First-principles data

Fm-3m LiH(100) on Fm-3m LiF(100) was studied in r²SCAN+rVV10, where its work of separation (WoS) equals 0.881 J m⁻², its minimum atom–atom distance between film and substrate equals 2.01 Å and its interface dipole equals 0.751 eV.
InZr3C2 MAX phase was studied in DFT-r2SCAN, where its bulk modulus equals 147 GPa.
Within HSE06+SOC, Al0.0625Ga0.9375As/Ge on AlAs(110) (remark: this method failed a lab check: barrier for electrons) is found to have a barrier height for electrons going from the first layer to the second layer of -0.0401 eV.
Mg (0001)/PtCoO2 (01-12) was studied in r²SCAN+rVV10, where its work of separation (WoS) equals 2.58 J m⁻², its minimum atom–atom distance between film and substrate equals 2.03 Å and its ΔΦ (film relative to the substrate) equals -1.25 eV.
Within r²SCAN+rVV10 with HSE06 band edges, F-43m AlP(110) on P-3m1 CaMg2As2(0001) is found to have a barrier height for holes going from the film to the substrate of -0.602 eV and a barrier height for electrons going from the substrate to the film of -0.179 eV.
4H SiC (11-20) on a monoclinic BiVO4 (010) substrate was studied in r²SCAN+rVV10 with HSE06 band edges, where its barrier height for holes going from the film to the substrate equals 1.32 eV and its barrier height for electrons going from the substrate to the film equals 1.32 eV.
BaAg5 (10-10)/bcc W (100) was studied in r²SCAN+rVV10, where its work of separation (WoS) equals 2.98 J m⁻², its minimum atom–atom distance between film and substrate equals 2.67 Å and its ΔΦ (film relative to the substrate) equals -0.316 eV.
Within DFT-r2SCAN, MoZnN2 [P63mc, no. 186] is found to have a shear elastic modulus of 125 GPa and a Young's modulus of 323 GPa.
NiBr2 (0001)/BaGeF6 (11-20) was studied in r²SCAN+rVV10, where its work of separation (WoS) equals 0.193 J m⁻², its minimum atom–atom distance between film and substrate equals 3.00 Å and its interface dipole equals -0.0359 eV.
Within r²SCAN+rVV10, Pm-3n W(100) on P63/mmc NiSb(10-10) is found to have a work of separation (WoS) of 3.10 J m⁻², a minimum atom–atom distance between film and substrate of 2.59 Å and a ΔΦ (film relative to the substrate) of -0.326 eV.
C2/c Cs2PaF7(001) on Fm-3m SrO(100) was studied in r²SCAN+rVV10, where its work of separation (WoS) equals 0.767 J m⁻², its minimum atom–atom distance between film and substrate equals 2.13 Å and its interface dipole equals 1.76 eV.
Within r²SCAN+rVV10, Ag (111)/MgTe (11-20), fit 2 is found to have a minimum atom–atom distance between film and substrate of 2.70 Å and an interface dipole of -0.00953 eV.
Within r²SCAN with HSE06 band edges, Y3Ta/amorphous SiO2 (remark: a learned potential made the glass; doubtful) is found to have a Schottky barrier Φ_p of 5.98 eV.
1L MoSSe (Se side down) on a Pd (100) electrode was studied in r²SCAN+rVV10 with HSE06 band edges (remark: this method failed a lab check: a barrier's change between two contacts, against spectra), where its Schottky barrier Φ_n equals 1.14 eV and its Schottky barrier Φ_p equals 0.812 eV.
In0.875Al0.125As/InP on InP(110) was studied in HSE06+SOC, where its barrier height for electrons going from the first layer to the second layer equals 0.224 eV, its barrier height for holes going from the first layer to the second layer equals 0.536 eV, its calculated band gap of the first layer equals 0.625 eV and its calculated band gap of the second layer equals 1.38 eV.
Within DFT-r2SCAN, LaSi [Cmcm, no. 63] is found to have a ΔE_f of -0.81 eV atom⁻¹. As measured, LaSi (Pnma) has a formation enthalpy of -130 kJ/mol, or -0.65 eV/atom (298 K).